| Formula | Symmetry | Case | Functional | Average DOS within approximately ±0.4 eV of the Fermi level [states/eV per atom] |
|---|---|---|---|---|
| Ti2TaWN4 | P3m1 | B substituting for N (next to 3 Ti and 3 W), 1 in 16 | WC | 0.436 |
| ordered Hf$_{0.5}$Ti$_{0.5}$Si$_2$ | Amm2, #38 | - | PBE | 0.286 |
| NbWS$_2$Se$_2$ | - | neutral $\mathrm{v_{Se}}$ (next to 2 Nb and 1 W) in a sheet, 36-atom supercell | GFN1-xTB (tight binding) | 0.513 |
| NbNiSi | F-43m | Pt substituting for Ni, 1 in 8 | rVV10 | 0.696 |
| SiC | Pm | N substituting for C (site 2 of 6), 1 in 12 | r²SCAN | 0.033 |
| ordered Si$_{1.5}$Ge$_{0.5}$C | Imm2, #44 | $\mathrm{P_{C}}$, dopant: P, 25% | r2SCAN+D3(BJ) | 0.146 |
| ScAl2As3 | P-6m2 | neutral Sc vacancy, 24-atom cell | PBEsol | 0.364 |
| Ti3AlC | Pm-3m | - | PBEsol | 0.654 |